Crystal	Case	Functional	Remark	Result
reaction HI* + F* → HF* + I* on Ru(0001) precovered with 11.8 O per nm²	lateral cell area: 1.02 nm²	optB88-vdW//rev-vdW-DF2	the same calculation in rev-vdW-DF2 missed its lab check on clean surfaces' barriers; the barrier may be too low, as DFT didn't follow the whole path; DFT didn't follow the whole path	reaction barrier referenced to the separately adsorbed reactants 0.62 eV; reverse activation energy relative to the separately adsorbed products 1.77 eV
cyclo[C(CH)CHCHCHCHCH]* + O* → cyclo[C(C)CHCHCHCHCH]* + OH* on Mo(110)	-	r²SCAN+rVV10//rev-vdW-DF2	the same calculation in rev-vdW-DF2 missed its lab check	reaction barrier referenced to the separately adsorbed reactants 1.37 eV
elementary step CH$_2$CO* + O* → CHCO* + OH* on Co(0001)	-	RPBE//rev-vdW-DF2	-	reaction barrier referenced to the separately adsorbed reactants 1.02 eV
reaction of adsorbed NiCl with adsorbed H to give adsorbed Ni and adsorbed HCl on the Si-terminated (111) surface of NiSi$_2$	-	optB88-vdW//rev-vdW-DF2	the same calculation in rev-vdW-DF2 missed its lab check; the path may rise further; only an estimate, as no saddle converged	reaction barrier referenced to the separately adsorbed reactants 1.32 eV
formation of SiH$_3$SiH$_2$* and HCl* from Si$_2$H$_6$* and Cl* on the Si-terminated (011) facet of IrSi (unit cell with b < a < c)	-	rev-vdW-DF2	this method missed its lab check	reaction barrier referenced to the separately adsorbed reactants 1.23 eV
the reaction Al(CH3)2* + CuI* → Al(CH3)2I* + Cu* on Al-terminated θ-CuAl2(001)	-	rev-vdW-DF2	this method missed its lab check	reaction barrier referenced to the separately adsorbed reactants 0.63 eV
elementary step CH$_3$C(O)NCH* + O* → CH$_3$C(O)NC* + OH* on Ir(111)	-	optB88-vdW//rev-vdW-DF2	the same calculation in rev-vdW-DF2 missed its lab check	reaction barrier referenced to the separately adsorbed reactants 1.38 eV
step CoCl$_2$* + H* → CoCl* + HCl* on CoSi$_2$(111) with Si termination	-	r²SCAN+rVV10//rev-vdW-DF2	the same calculation in rev-vdW-DF2 missed its lab check; the saddle is only one stage's, and another may be higher; DFT didn't follow the whole path; the top lies below the separated reactants or products	reaction barrier referenced to the separately adsorbed reactants 1.08 eV
elementary step TiCl$_4$* + AlI$_2$* → AlClI$_2$* + TiCl$_3$* on the Al-terminated (110) surface of γ-TiAl	-	RPBE//rev-vdW-DF2	further bonds break past the saddle	reaction barrier referenced to the separately adsorbed reactants 0.54 eV
the reaction C2H5* + O* → C2H4* + OH* on Pt(111)	-	RPBE//rev-vdW-DF2	-	reaction barrier referenced to the separately adsorbed reactants 1.38 eV
reaction Co(acac)2* + H* → Co(acac)* + Hacac* on Co/Si-terminated CoSi(100)	Hacac: acetylacetone (enol), acac: acetylacetonate	optB88-vdW//rev-vdW-DF2	the same calculation in rev-vdW-DF2 missed its lab check; DFT didn't follow the whole path	reaction barrier referenced to the separately adsorbed reactants 1.52 eV
surface step Ti(CH3)I3* + H* ⟶ TiI3* + CH4* on Al3Ti(110) terminated by Al	-	r²SCAN+rVV10//rev-vdW-DF2	the same calculation in rev-vdW-DF2 missed its lab check; may include the slab's own magnetism; a lower path, on which other bonds change too, may exist	reaction barrier referenced to the separately adsorbed reactants 1.24 eV
the reaction Ti(CH3CH(CH3)O)* + H* → Ti* + CH3CH(CH3)OH* on Si-terminated C54-TiSi2(111)	-	rev-vdW-DF2	this method missed its lab check; the saddle is only one stage's, and another may be higher; DFT didn't follow the whole path	reaction barrier referenced to the separately adsorbed reactants 1.87 eV
the reaction Al(CH3)3F* + RhF5* → Al(CH3)2F* + Rh(CH3)F5* on Rh(111)	-	r²SCAN+rVV10//rev-vdW-DF2	the same calculation in rev-vdW-DF2 missed its lab check; a bond is so stretched that an adsorbate may be little more than its pieces; a pose with a barely broken bond is lower; only an estimate, as no saddle converged; the slab's lower magnetic state isn't used; further bonds break past the saddle	reaction barrier referenced to the separately adsorbed reactants 0.46 eV
the reaction Ni(CH2CHCH2)2* + H* → Ni(CH2CHCH2)* + CH3CHCH2* on Ni/Si-terminated NiSi(111)	-	rev-vdW-DF2	this method missed its lab check; a much lower path may exist	reaction barrier referenced to the separately adsorbed reactants 1.50 eV
the reaction Al(CH3)2* + NiCl2* → Al(CH3)2Cl* + NiCl* on Al/Ni-terminated NiAl(110)	-	RPBE//rev-vdW-DF2	the saddle is only one stage's, and another may be higher; DFT didn't follow the whole path	reaction barrier referenced to the separately adsorbed reactants 0.60 eV
the reaction ScCp2Cl* + Al* → ScCp2* + AlCl* on Al/Sc-terminated Al3Sc(111)	-	r²SCAN+rVV10//rev-vdW-DF2	the same calculation in rev-vdW-DF2 missed its lab check	reaction barrier referenced to the separately adsorbed reactants 0.53 eV
the reaction HCl* + O* → OH* + Cl* on Si-terminated NbSi2(10-12)	-	rev-vdW-DF2	this method missed its lab check; the surface itself rearranges	reaction barrier referenced to the separately adsorbed reactants 0.09 eV
the reaction MoO(OH)* + H* → MoO* + H2O* on Si-terminated hexagonal MoSi2(10-11)	-	RPBE//rev-vdW-DF2	the barrier may be far too high, as the path may not begin at the reactant's lowest pose; only an estimate, as no saddle converged	reaction barrier referenced to the separately adsorbed reactants 1.45 eV
elementary step CH$_3$C(O)NCH$_2$* + O* → CH$_3$C(O)NCH* + OH* on Ni(111)	-	r²SCAN+rVV10//rev-vdW-DF2	the same calculation in rev-vdW-DF2 missed its lab check	reaction barrier referenced to the separately adsorbed reactants 1.34 eV
elementary step CH$_3$C(CH$_3$)N* + O* → CH$_3$C(CH$_2$)N* + OH* on W(110)	-	r²SCAN+rVV10//rev-vdW-DF2	the same calculation in rev-vdW-DF2 missed its lab check	reaction barrier referenced to the separately adsorbed reactants 1.35 eV
the reaction Si3H8* + Cl* → SiH3SiH2SiH2* + HCl* on Si-terminated ZrSi2(021) (axes c < a < b)	-	RPBE//rev-vdW-DF2	a pose with a barely broken bond is lower; a lower minimum lies just before the saddle; probably too high; only an estimate, as no saddle converged; further bonds break past the saddle	reaction barrier referenced to the separately adsorbed reactants 0.81 eV
the reaction H2O* + O* → 2 OH* on Si-terminated MnP-type RhSi(011) (axes b < a < c)	-	RPBE//rev-vdW-DF2	the barrier may be too low, as DFT didn't follow the whole path; a lower minimum lies just before the saddle; the top lies below the separated reactants or products	reaction barrier referenced to the separately adsorbed reactants -0.05 eV